amorphous indium-zinc oxide (2:1 In:Zn), O atom (bonded to 1 In and 3 Zn at 1.99 to 2.14 Å), quenched sample no. 4, free of defects by DFT-r2SCAN (remark: such values missed their lab check; a learned potential made the glass) → ¹⁷O quadrupolar coupling constant C_Q 5.49 MHz, EFG tensor asymmetry 0.17
hexagonal La2O3, carbon replacing lanthanum, total magnetic moment 1 μB for q = 0 and 0 μB for q = -1, metastable configuration at q = 0 by DFT-HSE06 (remark: it has rearranged away from the named sites; one charge is never the lowest (negative U)) → mass-weighted atomic displacement between the relaxed 0 and -1 charge states 5.91 amu^½ Å, maximum atomic displacement between charge states 0 and -1 0.89 angstrom
reaction cyclo[CH2CH2CH2CHCH]* → cyclo[CH2CH2CHCHCH]* + H* on Si/Ti-terminated C54-TiSi2(131) (axes a < b < c) by RPBE//rev-vdW-DF2 → activation barrier relative to the adsorbed reactant 0.72 eV, E_TS relative to the gas-phase reactant 0.53 eV
amorphous gallium-zinc oxide (1:5 Ga:Zn), O atom (bonded to 4 Zn; 2.96 Å from the defect) at interstitial H (charge -1; as H on metal; nearest metals Zn at 1.5 Å, Zn at 2.0 Å, Zn at 2.7 Å, Zn at 2.8 Å and Zn at 3.0 Å) by DFT-r2SCAN (remark: such values missed their lab check; a learned potential made the glass; usually not the lowest form at this charge; the sign means little, as η is near 1) → ¹⁷O quadrupolar coupling constant C_Q -1.33 MHz, EFG tensor asymmetry 0.97
bare Ta(110) slab, F atom (in C4F2; bonded to C; F-C 1.38 Å) of reacted hexafluorobutadiene (split into 4 × F (on Ta) and C4F2 (on Ta)), surface coverage 0.81 nm⁻² by RPBE ΔSCF on r²SCAN+rVV10 geometries (remark: its lab check passed, but had no case like this; other products may be lower) → F 1s binding energy (referenced to the Fermi level, calibrated to one measured line) 685.26 eV
a-InGaZnO (In:Ga:Zn = 1:1:2), O atom (bonded to 2 In and 2 Zn at 1.95 to 2.25 Å), quenched sample no. 8, free of defects by HSE06 on r²SCAN geometries (remark: such values missed their lab check; a learned potential made the glass) → ¹⁷O quadrupolar coupling constant C_Q 2.31 MHz
gaseous Ru(EtCp)Me(CO)2, name: dicarbonyl(ethylcyclopentadienyl)(methyl)ruthenium by G0W0@ωB97X-D3(BJ)//ωB97X-D3(BJ) (remark: not checked against measurements) → IE of occupied level 1, numbered from the top with degenerate levels merged 8.2 eV, IE of occupied level 2, numbered from the top with degenerate levels merged 8.2 eV, IE of occupied level 3, numbered from the top with degenerate levels merged 8.9 eV, IE of occupied level 4, numbered from the top with degenerate levels merged 9.5 eV, IE of occupied level 5, numbered from the top with degenerate levels merged 9.9 eV, IE of occupied level 6, numbered from the top with degenerate levels merged 10.4 eV
NbN [P-6m2], chlorine diffusing interstitially, Cl on the N site with that atom kicked out in the ground state, along the fastest diffusion direction, [001], at 1 bar Cl2, assuming a dilute solution and no compound formation by PBEsol + harmonic transition-state theory on rescaled r²SCAN geometries and vibrations (remark: not checked against measurements; the small cell strains the interstitial, raising its energy; the small cell strains the saddle, raising its energy; a lower path may have been missed; reaching this path from the most stable site may cost more) → common logarithm of the permeability coefficient in atoms per metre per second at 100 °C -132.7, common logarithm of the permeability coefficient in atoms per metre per second at 400 °C -65.7, common logarithm of the permeability coefficient in atoms per metre per second at 800 °C -34.6
amorphous indium-gallium oxide (1:1 In:Ga), O atom (neighbours Ga at 1.83 Å (which has 3 O), Ga at 1.86 Å (4 O), In at 2.31 Å (6 O); 2.58 Å from the defect) at an O vacancy holding one H (charge -1; as H on metal; the missing O was bonded to 1 In and 2 Ga; nearest metals Ga at 1.7 Å, In at 2.0 Å, Ga at 3.0 Å, Ga at 3.5 Å and Ga at 3.5 Å) by r²SCAN ΔSCF (remark: not checked against measurements; a learned potential made the glass; it may ionize in a larger cell; metals trap two of the electrons, and in HSE06 such forms are almost never as stable as charge +1; includes a lasting rearrangement of the glass; without the cell's charged background, about 0.2 eV higher per unit of positive charge) → core-electron binding energy shift ΔCEBE of O 1s from the O mean in the defect-free film 0.58 eV
a-InGaZnO (In:Ga:Zn = 2:1:1), O atom (bonded to 3 Ga; 3.27 Å from the defect) at an O vacancy holding one H (charge -1; as H on metal; the missing O was bonded to 1 In, 1 Ga and 1 Zn; nearest metals Zn at 1.5 Å, Ga at 1.8 Å, In at 2.0 Å, Ga at 2.7 Å and Zn at 3.5 Å) by DFT-r2SCAN (remark: not checked against measurements; a learned potential made the glass; the structure isn't a minimum in HSE06; it may ionize in a larger cell; metals trap two of the electrons, and in HSE06 such forms are almost never as stable as charge +1; without the cell's charged background, about 0.2 eV higher per unit of positive charge; with the core hole its sign may differ) → initial-state O 1s core-level binding energy shift relative to the O average in the defect-free film 0.13 eV, initial-state O 1s core-level binding energy shift relative to the same atom in the defect-free structure -0.26 eV
defect complex of Cu_In and H near the interface of amorphous HfO2 on amorphous In2O3, in the amorphous In2O3, 3.2 Å away from interface 1 by DFT-HSE06 (remark: one site in one model; includes a wider rearrangement of the stack; not checked against measurements) → H binding energy at fixed charge state q = +4 (free-atom reference, positive = bound) 5.27 eV, detachment energy of hydrogen as a free atom when the Fermi level lies at the valence band edge of amorphous In2O3 5.27 eV
BN [F-43m], hafnium diffusing interstitially, path: the lowest for long-range travel, charge +2 by DFT-PBEsol (remark: not checked against measurements) → minimum eigenvalue of ΔP_ij = P_ij(saddle) − ⟨P_ij(ground state)⟩, averaged over orientations, P being the elastic dipole tensor (positive for expansion) -15.1 eV, middle principal value of the elastic dipole difference between the transition state and the orientational average of the ground state, positive for expansion -4.8 eV, largest principal value of the saddle-point elastic dipole tensor relative to the orientationally averaged ground-state dipole tensor (positive for lattice expansion) 11.7 eV
amorphous indium-gallium oxide (1:5 In:Ga), O atom (bonded to 4 Ga; 3.86 Å from the defect) at interstitial H (charge -1; as a hydroxyl; nearest metals Ga at 2.2 Å, In at 2.6 Å, Ga at 2.8 Å, Ga at 2.8 Å and Ga at 3.1 Å) by LAK on r²SCAN geometries (remark: such values missed their lab check; a learned potential made the glass; metals trap two of the electrons, and in HSE06 such forms are almost never as stable as charge +1; includes a lasting rearrangement of the glass) → ¹⁷O quadrupolar coupling constant C_Q -2.31 MHz
Σ11 (113)[1-10] symmetric tilt grain boundary in L1₂ Al3Sc with Mn at the Al site, areal solute density 0.9 atoms/nm² by RPBE (remark: not checked against measurements; the functionals disagree on the sign) → E_seg (best site, relative to the matching site in bulk Al3Sc, negative if bound) 0.04 eV
3C-SiC, platinum replacing silicon, total magnetic moment 1 μB for q = +1 and 2 μB for q = 0 by DFT-r2SCAN (remark: the spin is unsure; such values missed their lab check) → PL band width W(0 K) for hole capture by the 0 state 0.32 eV
reaction Ir(C2H4)2(acac)* → Ir(CH3C(O)CC(CH3)O)(C2H4)2* + H* on Ir(211) precovered with 1.6 acac per nm², 1.82 nm² cell, acac: acetylacetonate by r²SCAN+rVV10//rev-vdW-DF2 (remark: the same calculation in rev-vdW-DF2 missed its lab check on clean surfaces' barriers; the layer has a lower arrangement that the search missed; the layer rearranges into a higher form than its reference, and a lower one may exist; the search may have missed a lower arrangement of the layer) → activation barrier relative to the adsorbed reactant 0.75 eV, E_TS relative to the gas-phase reactant -1.99 eV, transition-state destabilization relative to the clean surface, both energies referenced to the gas (positive = less stable) 1.00 eV